r2SCAN ΔSCF on r2SCAN+rVV10 geometries predicts that a W atom (bonded to 6 F, and to F of the surface) of intact adsorbed WF6 on AlN(0001) with 0.75 F per top-layer Al atom (adsorbate coverage of 1.00 per nm²) (remark: not checked against measurements; the slab has an unscreened polarization field; a bond of the surface opens; less sure for a transition metal in a compound) has a ΔBE_initial(W 4f7/2) vs. W bonded to 6 F in WF6(g) of 1.40 eV.